Computed values

GaBN<sub>2</sub> (space group No. 189) by rev-vdW-DF2 -> atomic volume 11 Å^3/atom
LiHTa<sub>2</sub>O<sub>6</sub> (space group No. 146), external pressure of 5 GPa by r2SCAN -> atomic volume 9 Å^3/atom